Simulation summary

| crystal | case | method | remark | result |
|---|---|---|---|---|
| adsorbate-free Ta(110) | N atom (in C2H6N; bonded to 2 C, and to 2 Ta of the surface) of the adsorbed product of the step Ti(NMe2)4 → Ti(NMe2)3* + NMe2*, coverage 0.81 per nm² | r²SCAN+rVV10 | the product may have lower forms | shortest N–C bond length 1.47 Å; maximum N–C bond length 1.48 Å; distance from N to the nearest surface Ta atom 2.24 Å; d<sub>max</sub>(N–Ta_surf) 2.25 Å; z coordinate relative to the highest non-hydrogen atom of the slab without adsorbate 1.9 Å |
| Si<sub>0.5</sub>Ge<sub>0.5</sub>(100)-2×1 with 1 ML of Cl (one on every dimer atom) | N atom (bonded to 2 C and Hf, and to Si of the surface) of intact adsorbed Hf(NMe2)4, coverage 0.82 per nm² | r²SCAN+rVV10 | one random arrangement of the alloy; at best metastable, as a reacted form is lower | shortest N–C bond length 1.48 Å; maximum N–C bond length 1.49 Å; bond distance R(N–Hf) 2.32 Å; nitrogen–silicon bond distance to the surface 1.88 Å; z coordinate relative to the highest non-hydrogen atom of the slab without adsorbate 0.1 Å |
| bare Ru(0001) | N atom (bonded to 2 C and Zr, and to Ru of the surface; one of 2 alike) of intact adsorbed ZrCp(NMe2)3, coverage 0.99 per nm² | r²SCAN+rVV10 | partly dissociated, with a bond stretched by over 18% | shortest N–C bond length 1.46 Å; maximum N–C bond length 1.47 Å; bond distance R(N–Zr) 2.12 Å; nitrogen–ruthenium bond distance to the surface 2.26 Å; z coordinate relative to the highest non-hydrogen atom of the slab without adsorbate 2.3 Å |
| hydroxylated (-111) surface of monoclinic ZrO<sub>2</sub> with 4.5 bridging OH groups per nm² | N atom (in C4H12HfN2; bonded to 2 C and Hf, and to Zr of the surface) of the adsorbed product of the step O-H* + O-Hf(NMe2)3* → (O)2Hf(NMe2)2* + HNMe2 (earlier: Hf(NMe2)4 binds at O-H and loses NMe2 as HNMe2), coverage 0.75 per nm² | r²SCAN+rVV10 | the product may have lower forms | shortest N–C bond length 1.46 Å; maximum N–C bond length 1.47 Å; bond distance R(N–Hf) 2.20 Å; nitrogen–zirconium bond distance to the surface 2.40 Å; z coordinate relative to the highest non-hydrogen atom of the slab without adsorbate 1.1 Å |